DFT results

r2SCAN meta-GGA run on ZrTiV3Ni (R3m), on the lattice of ZrTiV3Ir finished: DOS near E_F (about ±0.2 eV) = 1.010 states/eV per atom
MVS run on rhombohedral Ca₄S₃ (R3̄m) finished: DOS near E_F (about ±0.2 eV) = 0.125 states/eV per atom
HSE06 hybrid DFT run on SnSe (Pm-3m), on the lattice of PbSe finished: DOS near E_F (about ±0.2 eV) = 0.358 states/eV per atom, average Fermi velocity = 6.175 10⁵ m/s
DFT-LDA run on monoclinic ZrSeTe (C2/m) finished: DOS near E_F (about ±0.2 eV) = 0.162 states/eV per atom
r2SCAN+SOC run on TaCo (P4/mmm) (remark: not the ground state) finished: DOS near E_F (about ±0.2 eV) = 0.296 states/eV per atom, largest single-site spin moment (m_max) = 1.670 Bohr magnetons, maximum absolute local orbital moment = 0.096 Bohr magnetons
HSE06 hybrid DFT run on trigonal RhAgCuAl₅ (P3m1) finished: DOS near E_F (about ±0.2 eV) = 0.241 states/eV per atom
DFT (PBEsol) run on monoclinic Au₆CuAl₂ (C2/m), biaxially strained by +2.4% in the (001) plane finished: DOS near E_F (about ±0.2 eV) = 0.287 states/eV per atom, elastic strain energy = 6.041 meV atom⁻¹, average in-plane stress (tensile positive) = 2.760 GPa
mBEEF run on orthorhombic CaRhFeAsP (Imm2) finished: DOS near E_F (about ±0.2 eV) = 0.378 states/eV per atom